| crystal | symmetry | functional | mean atomic volume [A^3/atom] |
|---|---|---|---|
| HgB2SnO6 | #148 | DFT-PBEsol | 11.1 |
| ZrTiCu2Si4 | P4mm | DFT-r2SCAN | 14.5 |
| IrTi2 | #139 | PET-OMat-S (machine-learned potential) | 15.5 |
| KTlS | #62 | SCAN | 30.0 |